* cubic Y2O3 in Ia-3, Si on Y's site next to a vacancy of O, charge +1, on the Y site with 6 O at 2.25 to 2.33 Å, atom: Y with 5 O at 2.20 to 2.29 Å, 2.4 Å from the defect: PBEsol ΔSCF on r2SCAN geometries (remark: such values missed their lab check, which had only other elements) yttrium 3d core-electron binding energy minus its value at the same site in the defect-free lattice 0.34 eV, Y 3d core-level binding energy shift relative to the average over Y sites in the perfect crystal 0.31 eV